DFT results

Compound, Symmetry, Theory, Total energy with respect to the Pmn21 structure [meV atom⁻¹]
trigonal ordered Ga0.5Al0.5N, P3m1, PBEsol, 2.90